Simulation summary

WC run on tetragonal CdMgGe2P4 [I-4] finished: calculated max. energy gap near EF = 1.284 eV, calculated HOMO-LUMO gap = 1.284 eV
r2SCAN+rVV10 run on Ag2MnGeS4 [I-4] finished: calculated max. energy gap near EF = 1.541 eV, calculated HOMO-LUMO gap = 1.541 eV
SCAN+rVV10 run on B2 AlRu [Pm-3m], Ru-site Cd (Cd_Ru), 1 in every 16 substituted finished: D(E) averaged from about 0.4 eV below to about 0.4 eV above EF = 0.638 states/eV per atom
rVV10 run on rhombohedral Zn4Te3Se [R-3m] finished: bulk modulus B0 = 27 GPa
DFT-HSE06 run on tetragonal Al8Rh [I4/mmm], (101) surface, thickness t = 10.7 Å (remark: doubtful: it includes the strain energy of another functional's geometry) finished: specific surface energy = 1.07 J m-2
PBEsol+DMFT run on VH4O2I2 [C2/m] finished: largest paramagnetic-state d-shell local moment at long times = 2.985 Bohr magnetons, largest instantaneous d-shell magnetic moment = 3.067 Bohr magnetons
DFT-PBEsol run on monoclinic GaScY2N4 [C2/m], neutral H at an interstitial site (H_i), 32 atoms per supercell, pure elements as reference finished: E_form = 0.06 eV
SCAN+rVV10 run on LaAu [Pnma], (001) surface, 11.8 Å film finished: WF = 2.83 eV
HLE17 run on rhombohedral In2O3 finished: calculated band gap = 1.99 eV; vs experimental value: band gap 3.0 eV (corundum type, approximate)
DFT (LDA) run on RuCd2C6N6 [P-31m], Ga substituting for Cd, 1 in 6 (remark: doubtful: the moment doesn't fit the electron count, so bands are partly filled on this k-mesh) finished: total spin magnetic moment of the cell = 0.864 Bohr magnetons, highest spin magnetic moment among all atomic sites = 0.263 Bohr magnetons
DFT (LDA) run on monoclinic HgGeSe [P21/m], (010) surface, thickness t = 7.9 Å (remark: doubtful: it includes the strain energy of another functional's geometry) finished: specific surface energy = 0.41 J m-2
TM run on HfZrNb3MoN6 [Amm2] (remark: doubtful: it includes the strain energy of another functional's geometry) finished: heat of formation = -1.27 eV per atom
DFT-r2SCAN run on tetragonal TaSr2O4 [I4/mmm], (100) surface, thickness t = 8.0 Å finished: specific surface energy = 1.00 J m-2
r2SCAN+D3(BJ) run on monoclinic Ga3In4As6Sb [Cm], As-site Se (Se_As) (site 2 of 6), 1 in every 18 substituted (remark: doubtful) finished: energy of substitution = 0.11 eV
mBEEF run on monoclinic Mg2C3 [C2/m], (100) surface, thickness t = 9.3 Å finished: calculated band gap = 1.23 eV
DFT-r2SCAN run on Heusler Co2MnGa [Fm-3m], Pb substituting for Ga, 1 in 8 (remark: doubtful) finished: total spin magnetic moment of the cell = 36.61 Bohr magnetons
DFT-r2SCAN run on rhombohedral Co9Nb2Ta [R-3m] finished: atomic volume = 11.7 A^3/atom
DFT-PBEsol run on monoclinic CuNaCsP [P21/m] finished: orientationally averaged effective hole mass (harmonic average) = 0.995 m0, isotropic shear modulus μ (Hill approximation) = 10.38 GPa, aggregate Young's modulus Y (VRH) = 26.75 GPa, Poisson's ratio (Hill) = 0.288, speed of sound (longitudinal, polycrystalline) = 3.039 km s⁻¹, vt (polycrystal) = 1.659 km s⁻¹
r2SCAN-L run on hexagonal BaSi4O9 [P-6c2], Si-site Se (Se_Si) (6-fold site), 1 in every 8 substituted (remark: doubtful: it includes the strain energy of another functional's geometry) finished: energy of substitution = 8.02 eV
DFT-r2SCAN run on Ag2Zn4AlGaO8 [Amm2] finished: atomic volume = 12.4 A^3/atom
DFT-HSE06 run on orthorhombic Pt3W [Pmmn] finished: D(E) averaged from about 0.4 eV below to about 0.4 eV above EF = 0.435 states/eV per atom
DFT-HSE06 run on orthorhombic ScGe2 [Cmcm], (001) surface, thickness t = 7.6 Å (remark: doubtful: it includes the strain energy of another functional's geometry) finished: specific surface energy = 1.18 J m-2
rev-vdW-DF2 run on orthorhombic Sn5Ge3O8 [Pmm2] finished: electron band mass = 0.28 m0
DFT-HSE06 run on orthorhombic Bi2CoSc4Zr2 [Amm2] finished: calculated band gap = 0.00 eV
DFT-HSE06 run on Hf3TiTa4Cr4 [P2/m] finished: D(E) averaged from about 0.4 eV below to about 0.4 eV above EF = 0.609 states/eV per atom, TiTaCr–HfTaCr mixing energy (Imma endmembers as reference) = 7.907 meV/atom
DFT-r2SCAN run on monoclinic Cd4Mg2S4TeSe [Cm] finished: heat of formation = -0.97 eV per atom
rVV10 run on monoclinic ZnSn4MgO6 [Cm] finished: orientationally averaged effective hole mass (harmonic average) = 0.836 m0, isotropic shear modulus μ (Hill approximation) = 14.25 GPa, aggregate Young's modulus Y (VRH) = 37.09 GPa, Poisson's ratio (Hill) = 0.301
DFT-r2SCAN run on monoclinic Nb5Ta3C4N4 [Cm], N-site O (O_N) (site 4 of 4), 1 in every 12 substituted finished: energy of substitution = -1.53 eV
HSEsol run on Ca2Pd9Sb4 [P-3m1], Y substituting for Ca, 16.7% Y finished: D(E) averaged from about 0.4 eV below to about 0.4 eV above EF = 0.347 states/eV per atom
DFT-PBEsol run on hexagonal InCe2 [P63/mmc], (11-20) surface, thickness t = 8.1 Å finished: WF = 3.31 eV
MACE-MPA-0 (machine-learned potential) run on orthorhombic Ni3CoZr4 [Pmm2], Zr-site W (W_Zr) (next to 4 Co and 3 Ni), 1 in every 16 substituted finished: energy of substitution = 1.31 eV
DFT-PBEsol run on Sr2PtPd3Si4 [C222], Ag substituting for Pd (4-fold site), 1 in 9 finished: D(E) averaged from about 0.4 eV below to about 0.4 eV above EF = 0.466 states/eV per atom